Within r2SCAN+D3(BJ), an ultrathin sheet of ordered GaTe₀.₅Se₀.₅ (P6₃mc, No. 186) (4 layers) (remark: doubtful) is found to have a conduction band minimum below the vacuum level of 5.04 eV. Within HSE03, an ultrathin sheet of GeBi₂Se₄ (R3m, No. 160) (1 layer) (remark: doubtful) is found to have a conduction band minimum below the vacuum level of 4.76 eV. the Ta₂O₅ (1 1 0) surface (Cmmm, No. 65) (11.0 Å film) was studied in SCAN, where its conduction band minimum below the vacuum level equals 3.97 eV. Experimentally, Ta2O5 (phase not stated) has an electron affinity of 3.3 eV. The (0001) surface of hexagonal LaCl3 (P63/m) (4.4 Å film) was studied in DFT-r2SCAN, where its conduction band minimum below the vacuum level equals 3.40 eV. the In₂AlAs₂Sb (112̄0) surface (P3m1, No. 156) (6.5 Å film) was studied in DFT-HSE06, where its conduction band minimum below the vacuum level equals 4.50 eV. Within DFT-PBE, the (11-20) surface of Li2TaSbO6 (R-3) (5.2 Å film) is found to have a conduction band minimum below the vacuum level of 4.09 eV. Within DFT (LDA), the CuInPI (112̄0) surface (R3m, No. 160) (18.6 Å film) is found to have a conduction band minimum below the vacuum level of 4.32 eV. A sheet of Sn2Ge2S3Te (Pm) (2 layers) was studied in rev-vdW-DF2 (remark: doubtful), where its conduction band minimum below the vacuum level equals 4.58 eV.